DFT results

Task: estimate the r2SCAN result for monoclinic Hg2Cd2Se3Te [Pm, no. 6] (remark: without LO-TO splitting).
Answer: top optical phonon 184 cm-1

Task: estimate the PBE0 result for CsCl-type potassium hydride (+2.4% biaxial (001) strain at constant perpendicular cell length) (remark: without LO-TO splitting).
Answer: top optical phonon 358 cm-1